r2SCAN meta-GGA gives a (11-20) slab of GeSi2Sn in P3m1 (slab thickness 6.2 Å, H-passivated) a computed direct band gap of 2.593 eV. GFN1-xTB (tight binding) predicts that an atomically thin sheet of Pb4Se3Te (remark: doubtful: the cell and its end members may not have kept one structure) has a mixing enthalpy ΔH_mix with respect to PbSe and PbTe in the same 2D structure of 32.64 meV atom⁻¹. DFT-LDA gives a (001) slab of C49 titanium disilicide in Cmcm (film thickness 5.4 Å) (remark: doubtful: it includes the strain energy of another functional's geometry) an E_surf of 2.09 J/m^2. DFT (PBEsol) predicts that the (100) surface of CaN2 in I4/mmm (5.4 Å film) has an E_vac − E_F of 2.64 eV. DFT (PBEsol) gives an atomically thin sheet of gallium telluride (GaTe) a conduction band minimum below the vacuum level of 3.90 eV. revTPSS predicts that Cd3HgSe4 in Pc (remark: doubtful: it includes the strain energy of another functional's geometry) has a ΔE_f of -0.45 eV per atom. DFT (PBE) predicts that a neutral Ti-on-Al antisite in TiAlC2 in R-3m (28-atom cell) has a mean density of states in a window of roughly ±0.4 eV centred on E_F of 0.406 states/eV per atom. r2SCAN meta-GGA predicts that a neutral C_Si center in CSiZr2 in Pmc21 (32-atom supercell, referenced to the pure elements) has a ΔE_f of 0.62 eV.